DFT results

We ran rVV10 on monoclinic Zn4TeSeCl4 (space group C2/m) and found that its enthalpy of formation is -0.81 eV atom⁻¹.
We ran PBEsol+D3(BJ) on K4SnPbSe2Te2 (space group Pm) (remark: doubtful: it includes the strain energy of another functional's geometry) and found that its enthalpy of formation is -0.77 eV atom⁻¹.
We ran r²SCAN on trigonal Ag2LaAs2 (space group P-3m1) and found that its enthalpy of formation is -0.67 eV atom⁻¹.
We ran r²SCAN+rVV10 on hexagonal Ru2Ni (space group P-62m) and found that its enthalpy of formation is 0.14 eV atom⁻¹.
When tetragonal ZrTiPt (space group P4/nmm) is calculated with HSE, the enthalpy of formation is -0.78 eV atom⁻¹.
When MgScPt (space group I4mm) is calculated with GGA-PBEsol, the enthalpy of formation is -0.76 eV atom⁻¹.
We ran GGA-PBEsol on monoclinic ordered Nb2In0.5Ga0.5 (space group C2/m) and found that its enthalpy of formation is -0.09 eV atom⁻¹.
When tetragonal CsCdBi (space group P4/nmm) is calculated with HSE, the enthalpy of formation is -0.41 eV atom⁻¹.
When monoclinic K2AsBr5 (space group C2) is calculated with rMS-RPBEl, the enthalpy of formation is -1.11 eV atom⁻¹.
When orthorhombic TiSiO4 (space group Pmc21) is calculated with MACE-MPA-0+D3(BJ) (machine-learned potential), the enthalpy of formation is -2.94 eV atom⁻¹.
When Ni5SiAs (space group P4/mmm) is calculated with AM05 (remark: doubtful: it includes the strain energy of another functional's geometry), the enthalpy of formation is -0.36 eV atom⁻¹.
When orthorhombic Yb2Ag3RuSi4 (space group C222) is calculated with r²SCAN-L, the enthalpy of formation is -0.38 eV atom⁻¹.
We ran r²SCAN on hexagonal NbAgRu (space group P63/mmc) and found that its enthalpy of formation is 0.40 eV atom⁻¹.
When orthorhombic Cs3VO4 (space group Imm2) is calculated with HSE, the enthalpy of formation is -2.17 eV atom⁻¹.
When cubic Hf2C (space group Fd-3m) is calculated with r²SCAN, the enthalpy of formation is -0.83 eV atom⁻¹.
We ran SCAN+rVV10 on triclinic AuTeH (space group P-1) and found that its enthalpy of formation is -0.06 eV atom⁻¹.